First-principles data

Formula  Space group  System  Functional  Remark  Result
ZrGeTeSe3  Cmc21  electrons  r2SCAN+SOC  The undoped crystal's own electrons and holes change the coefficient by 10 μV/K or more up to 10¹⁸ per cm³ at 600 K and up to 10¹⁹ at 900 K, and the second set's often at heavier doping and lower temperature too. Those values hang on the gap, and on giving electrons and holes the same relaxation time. r2SCAN usually makes a gap too narrow. HSE06 gives these bands a gap of 0.86 eV  Seebeck coefficient (1e+18 cm⁻³ doping, 600 K) -508 μV K⁻¹; Seebeck coefficient (1e+19 cm⁻³ doping, 600 K) -399 μV K⁻¹; Seebeck coefficient (1e+20 cm⁻³ doping, 600 K) -213 μV K⁻¹; Seebeck coefficient (1e+21 cm⁻³ doping, 600 K) -64 μV K⁻¹
HoWB4  Pbam  for T = 300 K  DFT-r2SCAN  -  median MFP of heat-carrying phonons 250 nm; v_median of heat-carrying phonons 3.8 km/s; median heat-carrier lifetime 65 ps
MgB2O4  Pbcn  -  DFT-r2SCAN  -  phonon cutoff frequency 1595 cm⁻¹; centroid of the phonon DOS 615 cm⁻¹; Debye characteristic temperature from the first moment of the phonon spectrum 1180 K; maximum phonon gap 61 cm⁻¹; vibrational zero-point energy 114.4 meV per atom; c_V(298 K) 0.902 J/(g K)
Cs3Ga2F9  P63/mmc  -  DFT-r2SCAN  -  per cent change in a-axis length for a unit-cell volume change of 1 per cent 0.25; Δc/c (%) per 1% ΔV/V 0.50
spinel ZnFe2O4  Fd-3m  for T = 600 K  r2SCAN+U  -  median MFP of heat-carrying phonons 67 nm; v_median of heat-carrying phonons 3.5 km/s; median heat-carrier lifetime 19 ps
NaTlO2  R-3m  electrons  r2SCAN+SOC  The undoped crystal's own electrons and holes change the coefficient by 10 μV/K or more up to 10¹⁸ per cm³ at 900 K, and the second set's often at heavier doping and lower temperature too. Those values hang on the gap, and on giving electrons and holes the same relaxation time. r2SCAN usually makes a gap too narrow. HSE06 gives these bands a gap of 1.80 eV  Seebeck coefficient (1e+18 cm⁻³ doping, 900 K) -454 μV K⁻¹; Seebeck coefficient (1e+19 cm⁻³ doping, 900 K) -275 μV K⁻¹; Seebeck coefficient (1e+20 cm⁻³ doping, 900 K) -111 μV K⁻¹
BaLa2S4  Pnma  -  r2SCAN+rVV10  -  phonon cutoff frequency 311 cm⁻¹; zone-center wavenumber ν_LO of the highest longitudinal mode 311 cm⁻¹; centroid of the phonon DOS 161 cm⁻¹; Debye characteristic temperature from the first moment of the phonon spectrum 309 K; maximum phonon gap 9 cm⁻¹; vibrational zero-point energy 29.9 meV per atom
VSe4  C2/c  -  r2SCAN+rVV10  -  V/N 24 Å³ per atom